| Formula | Space group | Method | Result |
|---|---|---|---|
| Ti2CoGe2 | C2/m | r²SCAN | average Bader volume of Ti 10.8 Å³; average Bader volume of Co 14.4 Å³; average Bader volume of Ge 18.7 Å³ |
| TlBa3Br7 | Cmcm | r2SCAN+rVV10 | average Bader volume of Tl 33.2 Å³; average Bader volume of Ba 28.5 Å³; average Bader volume of Br 41.0 Å³ |